Computed values

Q: What does r2SCAN give for triclinic Pt2Au13 in P-1?
A: The N(EF) with SOC is 0.30 per eV per atom.

Task: estimate the r2SCAN result for monoclinic ScPtAlSi in C2/m.
Answer: N(EF) with SOC 0.27 per eV per atom and cohesion energy calculated with SO coupling 5.34 eV atom⁻¹